When the gas-phase ligand-exchange reaction BBr$_3$ + Al(C$_2$H$_5$)$_3$ → BBr$_2$CH$_2$CH$_3$ + Al(C$_2$H$_5$)$_2$Br is calculated with r²SCAN-D4//ωB97X-D3(BJ) (remark: not checked against measurements), the enthalpy change of the reaction at 298 K is -137.5 kJ/mol.

When the (Mg$_\text{Al}$ + Si$_\text{Al}$) complex in theta-alumina (C2/m, no. 12) (charge -1, spin 1/2, on the Al site with 4 O at a mean 1.77 Å and the Al site with 6 O at a mean 1.93 Å, about C1 symmetry, nucleus: Al with 6 O at 1.82 to 2.05 Å, 3.31 Å from the atom with the most spin) is calculated with DFT-HSE06 (remark: this charge is never the stable one; the isotropic part lacks core polarization), the ²⁷Al Fermi contact coupling A$_{iso}$ is 74.0 MHz and the ²⁷Al dipolar hyperfine coupling b (A$_∥$ = a$_{iso}$ + 2b) is 3.62 MHz.